formula & system & theory & remark & result \\
\hline
(0001)-oriented wurtzite ZnO between short-circuited oxygen-terminated RuO2(101) electrodes & 8 cation planes thick, rutile RuO2 strained to fit the film, abrupt single-domain model & r2SCAN+rVV10 & not checked against measurements & through-thickness strain in the middle of the film relative to bulk strained to the same in-plane lattice -0.5 %; mean out-of-plane polar cation–anion displacement δ_z in the bulk crystal 0.63 Å \\
FE PbTiO3 (tetragonal, P4mm, (001) orientation) between the Ir-terminated faces of two IrAl(001) electrodes shorted together & single-domain TiO2-terminated slab, 17 cation layers thick, CsCl-type IrAl constrained to the slab's in-plane lattice, abrupt contacts & r2SCAN+rVV10 & not checked against measurements; the electrode is strained by up to 8.3% & through-thickness strain in the middle of the film relative to bulk strained to the same in-plane lattice -1.6 % \\
tetragonal (P4mm) PbTiO3(001) sandwiched between short-circuited V(001) electrodes & 16 cation planes thick, ending in TiO2 below and PbO above, bcc V strained to fit the film, abrupt single-domain model, polarized toward the top interface & r2SCAN+rVV10 & not checked against measurements; the electrode is strained by up to 7.9% & through-thickness strain in the middle of the film relative to bulk strained to the same in-plane lattice 1.0 % \\
(0001)-oriented wurtzite ZnO between short-circuited silicon-terminated CoSi2(111) electrodes & 8-cation-layer film, CaF2-type CoSi2 strained to the film lattice, abrupt monodomain model & r2SCAN+rVV10 & not checked against measurements; an electrode reconstructed & through-thickness strain in the middle of the film relative to bulk strained to the same in-plane lattice 0.3 % \\
short-circuited metal-ferroelectric-metal capacitor of P4mm KNbO3(001) with SrO-terminated SrIrO3(001) as the metal & NbO2-terminated film of 17 cation planes, cubic perovskite SrIrO3 electrodes coherently strained to the film, sharp interfaces, monodomain & r2SCAN+rVV10 & not checked against measurements & through-thickness strain in the middle of the film relative to bulk strained to the same in-plane lattice -0.8 %; mean out-of-plane polar cation–anion displacement δ_z in the bulk crystal 0.14 Å \\
slab of hexagonal wurtzite Al0.67Sc0.33N(0001) in contact on both sides with the N-terminated surface of short-circuited WN(0001) electrodes & 8-cation-plane alloy film, zigzag-chain minority-cation order, NiAs-type WN strained to match, abrupt contacts, single-domain state & r2SCAN+rVV10 & not checked against measurements; an electrode reconstructed & through-thickness strain in the middle of the film relative to bulk strained to the same in-plane lattice 0.3 % \\